Computed values

- scandium aluminate (space group P6₃/mmc): evGW0 from r2SCAN minimum direct band gap (evGW0) 7.67 eV
- MoSe2: monolayer MoSe2 with 1 F, 2 Mo, 1 O and 2 H added, structure 6ccd2d: our DFT code (PBEsol) energy relative to the starting structure -4.78 eV
- rock salt rubidium chloride: r2SCAN+rVV10 depth of the hole polaron level 2.88 eV, E_ST (hole) 0.84 eV
- RhBi₂ (space group Fm3̄m): GGA-PBE crystal density 11.32 g/cm³, energy relative to the most stable decomposition products 41 meV/atom, E_coh 3.74 eV per atom, DOS at the Fermi level 0.64 per eV per atom; vs expt.: RhBi2 (α, P21/c): density 11.86 g/cm³ (pycnometric)
- ScZrCH (space group P3m1): BEEF-vdW net spin moment 0.2 Bohr magnetons per atom
- GdIrSn (space group P6̄2m), (0001) slab: r²SCAN ΔE_ads of undissociated CH₄ at the r²SCAN level -0.11 eV
- NV defect (q = −1) in 3C-SiC with one C atom in a back position and strain components of +0.5%, +0.5% and 0%: VASP (PBE) D_ZFS 1975 MHz, rhombic zero-field splitting parameter E 399 MHz, ¹³C isotropic hyperfine constant a at the C1 site 43.0 MHz
- Pd₂Ga₃ (space group P3̄m1): r²SCAN ΔE_f -0.5 eV per atom
- LiPt (space group P6̄m2), (101̄0) slab: r²SCAN surface energy per unit area 1.4 J m⁻²
- MoS₂ doped to 10^20.2 cm⁻³ with tantalum and grown at 1100 °C with the anion chemical potential a fraction 0 of the way from the anion-poor to the anion-rich limit: VASP (PBEsol with hybrid band edges) (remark: in holes, at the solubility limit) base-10 logarithm of the doping limit per cm³ 20.59
- LaSbSe (space group P4/nmm), neutral point defect V_Se, Se-rich limit: r2SCAN+rVV10 E_form 3.9 eV
- Ra₂ZnAs₂ (space group Ibam): r2SCAN+rVV10 crystal density 6.85 g/cm³, energy relative to the most stable decomposition products -56 meV/atom, E_coh 3.28 eV per atom
- Si-containing Ge(001) at +1.2% strain in equilibrium with a reservoir of Bi at Δμ = −0.08 eV: our DFT code (r2SCAN) excess surface free energy per unit area 0.390 J m⁻², clearing chemical potential -0.756 eV, avg. surface stress -0.263 N/m, distance to the nearest phase transition 0.68 eV, segregation energy ΔE_seg 0.0880 eV
- BaZnCl₄ (space group Pbcn): r2SCAN+rVV10 crystal density 3.42 g/cm³, energy relative to the most stable decomposition products -2 meV/atom, E_coh 3.76 eV per atom
- RhSbO₄ (space group I4₁md): r2SCAN+rVV10 ΔE_f -1.4 eV per atom
- BaNi₂Si₂ (space group Cmcm): r2SCAN+rVV10 crystal density 5.31 g/cm³, energy relative to the most stable decomposition products -29 meV/atom, E_coh 4.93 eV per atom, DOS at the Fermi level 0.31 per eV per atom